| compound | symmetry | functional | result |
|---|---|---|---|
| Mn7Sb(PO4)12 | #1 | r2SCAN+U | n(P 3p) per atom summed over filled states 1.0; barycentre of the filled part of the P 3p band referenced to the Fermi energy -5.18 eV; n(O 2p) per atom summed over filled states 5.0; barycentre of the filled part of the O 2p band referenced to the Fermi energy -2.97 eV |
| Li2ThGeSe4 | #10 | r2SCAN | distance to the convex hull 76 meV atom⁻¹; atomisation energy per atom 4.19 eV atom⁻¹; calculated density 5.55 g/cm^3; DFT+SOC formation energy -1.304 eV atom⁻¹ |
| Rb4MgCd3Cl12 | Im-3m | r2SCAN+rVV10 | energy separation between the two highest valence bands 0.15 eV |
| BaBAsO5 | P3121 | r2SCAN | B/G 1.90; P-wave velocity V_P 5.59 km s⁻¹; shear sound velocity 3.11 km s⁻¹; average acoustic velocity 3.47 km s⁻¹; T_D 431 K; lower limit of lattice thermal conductivity 1.1 W/mK |
| Ag4Au3Ga | #71 | r2SCAN | electronic density of states at the Fermi level N(E_F) 0.28 per eV per atom |
| RbLaSnSe3 | #11 | r2SCAN+rVV10 | absolute value of the nuclear quadrupole coupling constant of lanthanum 21.4 MHz; highest La NQR frequency 4.48 MHz; EFG tensor eigenvalue V_zz for Sn -11.4 ×10²¹ V/m²; quadrupole asymmetry parameter for tin 0.11 |
| CsHgCl2 | #139 | r2SCAN+rVV10 | solar absorptance α_s (opaque) 83 %; fraction of daylight transmitted by a 10-nm-thick film 68 %; spectral width of the hyperbolic regime 0.00 eV; average imaginary part of the interband relative permittivity (800–2500 nm) 2.0 |
| Hf2Pd | #227 | r2SCAN | color coordinate L* 75; redness (a*) 0.00; b* value 0.00; CIELAB chroma C* 0.00 |
| C11H16N4O2S | P-1 | r2SCAN+rVV10 | hole eff. mass (17° from ab-plane normal) 4.6 m₀; effective mass of holes at 17° to the b-axis 7.2 m₀; hole effective mass at 7 degrees from the direction perpendicular to the bc plane 46 m₀ |
| NiS2O6 | #146 | r2SCAN+U+rVV10 | Θ_CW -15 K |
| BaCuSnSe3 | P21/m | r2SCAN+rVV10 | volume 27 Å3/atom |
| AgCd2InS4 | I-42m | HSE06 | calculated minimum vertical gap between the valence and conduction bands 1.76 eV; calculated E_g (with SOC) 1.75 eV |